Computed values

GGA-PBE gives B2 HfOs (+1% biaxial strain in the (111) plane) (remark: without LO-TO splitting) a highest zone-center phonon of 152 cm⁻¹.

PET-OMAD-S+D3(BJ) (machine-learned potential) predicts that BiSb5Te6 [P3m1, No. 156] (remark: without LO-TO splitting) has a highest zone-center phonon of 170 cm⁻¹.